interstitial oxygen near the interface between amorphous HfO2 and the underlying amorphous InGaZn4O7, 7.1 Å into the amorphous InGaZn4O7 from interface 1, bonded to 1 In + 1 O + 1 Zn at charge 0, bonded to 1 Ga + 1 In + 1 Zn at charge -2, Fermi level at the VBM of amorphous InGaZn4O7, against O2 molecules by HISS (remark: one site in one model; the defect moves or rebonds away from this site; not checked against measurements) -> formation energy for a defect charge of -1 3.34 eV
BH adsorbed on the Rh(211) surface by optB88-vdW//rev-vdW-DF2 (remark: the same calculation in rev-vdW-DF2 missed its lab check) -> reaction energy of formation from gaseous BH3 and gaseous H2 -2.13 eV
nitrogen incorporated in place of oxygen in an amorphous oxide of In, Ga and Zn in the atomic ratio 1:4:1, at an O site originally bonded to Ga at 1.81 Å, Ga at 1.87 Å, Zn at 1.94 Å, Fermi level at the conduction band minimum, against ½N2 and ½O2 by HSE06 (remark: a learned potential made the glass; not checked against measurements, and a related check on crystals missed; a single hole may be bound too weakly; one site in one model) -> energy of formation for charge state 0 4.71 eV
Mo(C6H6)(CO) adsorbed on the Mo(110) surface by optB88-vdW//rev-vdW-DF2 (remark: the same calculation in rev-vdW-DF2 missed its lab check; close to its periodic image, so may depend on the cell's size) -> ΔE_form (ref. Mo(s), CH4(g), H2O(g), H2(g)) 5.17 eV
CoSi(100) slab, Co/Si-terminated, with adsorbed atomic N by r2SCAN+rVV10//rev-vdW-DF2 (remark: the same calculation in rev-vdW-DF2 missed its lab check; the energy of spin polarization is rev-vdW-DF2's; the slab's lower magnetic state isn't used) -> reaction energy of formation from gaseous NH3 and gaseous H2 0.77 eV
interstitial oxygen near the interface between amorphous Al2O3 and the underlying amorphous InGa3Zn2O8, 0.9 Å into the amorphous InGa3Zn2O8 from interface 2, bonded to 1 Al + 1 In + 1 O at charge +2, bonded to 1 Ga + 1 In + 1 Zn at charge -2, Fermi level at the VBM of amorphous InGa3Zn2O8, against O2 molecules by HSE06 (remark: one site in one model; not checked against measurements) -> formation energy for a defect charge of +1 0.46 eV, formation energy for a defect charge of 0 1.08 eV
amorphous gallium zinc oxide (1:2 Ga:Zn) with one O replaced by F, at an O site originally bonded to Zn at 1.96 Å, Zn at 1.97 Å, Zn at 1.99 Å, Zn at 2.00 Å, Fermi level at the conduction band minimum, against ½F2 and ½O2 by HSE06 (relaxed in HSE06) (remark: a learned potential made the glass; not checked against measurements; one site in one model) -> energy of formation for charge state +1 -0.39 eV, energy of formation for charge state -1 0.36 eV
CHCHCHC adsorbate on (021)-oriented C49 TiSi2 terminated by its Si plane (lattice constants a < c < b) by r2SCAN+rVV10//rev-vdW-DF2 (remark: the same calculation in rev-vdW-DF2 missed its lab check) -> reaction energy of formation from gaseous CH4 and gaseous H2 4.93 eV
AlI2/Al-terminated RuAl(100) with an O precoverage of 20.5 nm⁻², 1.07 nm² cell by rev-vdW-DF2 (remark: this method missed its lab check on clean surfaces; the surface itself rearranges; the layer rearranges into a lower form than its reference; may include a further rebuilding of the surface) -> ΔEf (vs. Al(s), HI(g), H2(g)) -5.94 eV, change in adsorption energy relative to the clean surface (positive = weaker binding) -2.64 eV
nitrogen incorporated in place of oxygen in an amorphous oxide of In, Ga and Zn in the atomic ratio 5:1:3, at an O site originally bonded to Ga at 1.79 Å, Zn at 1.88 Å, In at 2.10 Å, Fermi level at the conduction band minimum, against ½N2 and ½O2 by r2SCAN (remark: a learned potential made the glass; not checked against measurements, and a related check on crystals missed; one site in one model) -> energy of formation for charge state +1 4.72 eV, energy of formation for charge state -1 5.07 eV
Si(CH3)2(N(C(CH3)(NCH(CH3)2))(CH(CH3)2)) adsorbed on Cu(111) by optB88-vdW//rev-vdW-DF2 (remark: the same calculation in rev-vdW-DF2 missed its lab check) -> formation energy (gas-phase reference states: CH4, NH3, SiH4, H2) 5.55 eV
fluorine incorporated in place of oxygen in an amorphous oxide of In, Ga and Zn in the atomic ratio 2:1:3, at an O site originally bonded to In at 2.05 Å, Zn at 2.16 Å, In at 2.28 Å, In at 2.29 Å, Fermi level at the conduction band minimum, against ½F2 and ½O2 by HSE06 (remark: a learned potential made the glass; not checked against measurements; one site in one model; the ion has left its site, so it's more like an interstitial near a neutral vacancy; in a larger cell the conduction band may take its electrons) -> energy of formation for charge state -1 1.25 eV